Within r²SCAN+rVV10, a Si atom (bonded to F and 3 C) of intact adsorbed SiMe3F on amorphous HfO₂ with a surface OH density of 6.7 nm⁻² (at a coverage of 0.84/nm²) (remark: one small patch, and a learned potential made the glass) is found to have a bond length d(Si-F) of 1.65 Å, a shortest Si–C bond length of 1.85 Å, a max. Si-C bond distance of 1.86 Å and a height along the surface normal, measured from the adsorbate-free slab's topmost heavy atom of 0.0 Å.